We ran GGA-PBE on HfIr3Rh3As4 (Amm2) and found that its maximum first-shell bond length around iridium is 2.955 angstrom.
We ran r2SCAN meta-GGA on Ir2Pt2GeSi3 (Pm) (+2% biaxial strain in the (001) plane) and found that its maximum first-shell bond length around iridium is 3.060 angstrom and its strain component in the direction normal to (001) is -1.712 %.
When Ir2Co5Ni (C2/m) (+1.6% uniaxial strain along [100]) is calculated with GGA-PBEsol, the maximum first-shell bond length around iridium is 2.554 angstrom and the ⟨ε<sub>⊥</sub>⟩ is -0.373 %.
When IrPtGe<sub>2</sub> (Pmn2<sub>1</sub>) (at p = 6 GPa) is calculated with r2SCAN meta-GGA, the maximum first-shell bond length around iridium is 3.056 angstrom and the volume strain ε<sub>V</sub> is -3.018 %.
We ran GGA-PBEsol on RhIrO<sub>4</sub> (Cmmm) (at p = 16 GPa) and found that its maximum first-shell bond length around iridium is 1.946 angstrom and its volume strain ε<sub>V</sub> is -5.049 %.
We ran GGA-PBEsol on Mo<sub>2</sub>IrCu (Pmm2) (at p = 6 GPa) and found that its maximum first-shell bond length around iridium is 2.774 angstrom and its volume strain ε<sub>V</sub> is -1.994 %.
When IrNi<sub>7</sub>Si<sub>8</sub> (Cm) (biaxial ε<sub>∥</sub> = +1%, (001) plane) is calculated with GGA-PBEsol, the maximum first-shell bond length around iridium is 2.748 angstrom and the strain component in the direction normal to (001) is -0.988 %.